First-principles data

* trigonal Bi2Hf4AsP (P-3m1, #164), neutral native Hf interstitial, 32-atom simulation cell, with respect to the elemental phases: optB86b-vdW (remark: doubtful: it includes the strain energy of another functional's geometry) ΔEf 3.84 eV